According to PBEsol+DMFT, NbMo3Se4Te4 (P3m1) has a largest lasting moment of a d shell in the paramagnet of 0.291 μB and a largest instantaneous moment of a d shell of 1.799 μB.
At the HSEsol level, a (100)-oriented surface of LaTaGe (P4/nmm) (film 8.1 angstroms in thickness) shows a theoretical band gap of 0.0 eV.
At the HSE12s level, Au3Cu (I4/mmm) (remark: doubtful) shows a density of states within about 0.2 eV of the Fermi level of 0.201 states/eV per atom.
At the DFT-PBEsol level, the (110) surface of FeSi (Pm-3m) (5.8 Å film) shows a density of states within about 0.2 eV of the Fermi level of 1.009 states/eV per atom.
According to DFT-r2SCAN, the neutral Zr vacancy (site 1 of 2) in Zr2Ti2CrN5 (R3m) (relative to the pure elements, supercell of 40 atoms) has a formation energy of 2.4 eV.
According to DFT-PBEsol, a neutral S interstitial in MgS (magnesium sulfide) (Pmmn) (72 atoms/cell) has a theoretical widest gap near the Fermi level of 2.552 eV and a theoretical gap between filled and empty levels of 2.552 eV.
According to DFT (LDA), Hf at the Pu position in C15 PuIr2 (1 out of 8) (remark: doubtful: it includes the strain energy of another functional's geometry) has a substitution energy of 0.1 eV.
According to DFT-HSE06, the (100) surface of Rh2Pt (Pnma) (10.8 Å film) has a work function of 4.7 eV.